First-principles data

Formula	Symmetry	Case	Theory	Remark	Highest zone-center phonon frequency [cm⁻¹]
trigonal In₃N₂P	P3m1, no. 156	-	PBEsol	without LO-TO splitting	532
triclinic InSr₂NaI₂Br₄	P1, no. 1	at 1 GPa	PBEsol	without LO-TO splitting	163
cubic RhHfAs	F4̄3m, no. 216	fixed TiRhAs cell	PBEsol	without LO-TO splitting	258
CaS3	Aea2	-	PBEsol	without LO-TO splitting	479
tetragonal Sn₄GeSe₅	I4, no. 79	-	PBEsol	without LO-TO splitting	137
cubic Y₃MgN	Pm3̄m, no. 221	-	HSE06	without LO-TO splitting	315
monoclinic NiV₄	C2/m, no. 12	-1.5% biaxial strain parallel to (001)	MEAM (force field)	without LO-TO splitting	333
rhombohedral Cd₇Se₃Te₄	R3m, no. 160	-	PET-MAD-S 1.6 (machine-learned potential)	without LO-TO splitting	187